InNb2 (space group I4/mmm, No. 139) was studied in HISS, where its density of electronic states g(E) within roughly 0.2 eV on either side of the Fermi level equals 0.463 states/eV per atom and its mean Fermi velocity ⟨vF⟩ equals 5.438 10⁵ m/s.
In the lab, UPS (P4/nmm) shows an ordered moment of 1.6 μB (ZrSiS type, for U). Within BEEF-vdW, UPS (space group P4/nmm, No. 129) is found to have a density of electronic states g(E) within roughly 0.2 eV on either side of the Fermi level of 1.453 states/eV per atom, a spin polarization near EF of 84.29 % and a largest on-site spin moment of 2.331 Bohr magnetons.
Within r²SCAN, Al4V (space group I4/m, No. 87) is found to have a density of electronic states g(E) within roughly 0.2 eV on either side of the Fermi level of 0.510 states/eV per atom.
Within optB88-vdW, MnP-type palladium monogermanide (at 7.5 GPa) is found to have a density of electronic states g(E) within roughly 0.2 eV on either side of the Fermi level of 0.237 states/eV per atom.
Within rev-vdW-DF2, CuAg7 (space group I4/mmm, No. 139) (remark: doubtful) is found to have a density of electronic states g(E) within roughly 0.2 eV on either side of the Fermi level of 0.241 states/eV per atom.
Ni3Sb (space group P6_3/mmc, No. 194) was studied in LDA (VWN), where its density of electronic states g(E) within roughly 0.2 eV on either side of the Fermi level equals 0.761 states/eV per atom.
bcc silicon was studied in GGA-PBEsol, where its density of electronic states g(E) within roughly 0.2 eV on either side of the Fermi level equals 0.446 states/eV per atom and its mean Fermi velocity ⟨vF⟩ equals 18.35 10⁵ m/s.
Within LDA, PbAgY (space group P6_3/mmc, No. 194) is found to have a density of electronic states g(E) within roughly 0.2 eV on either side of the Fermi level of 0.501 states/eV per atom.